Computed values

With r2SCAN meta-GGA, we obtain for the Al(O) alloy at 600 K a ΔG_seg (bulk → GB) of -0.250 eV, a minimum segregation energy of -0.207 eV and a volume increase per atom of solute in solid solution of 9.61 Å3. Calculations on orthorhombic Pb3O4 (100) with a fcc Au (110) overlayer with r2SCAN+rVV10 with HSE06 band edges (remark: this method failed a lab check: a barrier's change between two metals on one substrate) yield a Schottky barrier Φ_n of 0.123 eV and a Schottky barrier Φ_p of 1.62 eV.